MgZn4Se5 (I-4) by r2SCAN+U, scaled to measurement -> r2SCAN+U-derived photon energy of Mn(II) emission 2.24 eV
Ba3SrCa2W2O12 (P1) by r2SCAN+U, scaled to measurement -> r2SCAN+U-derived photon energy of Mn(II) emission 1.86 eV
Ca3(BO3)2 (R-3c) by r2SCAN+U, scaled to measurement -> r2SCAN+U-derived photon energy of Mn(II) emission 2.20 eV
K2MgMo2O8·2H2O (P-1) by r2SCAN+U, scaled to measurement -> r2SCAN+U-derived photon energy of Mn(II) emission 1.69 eV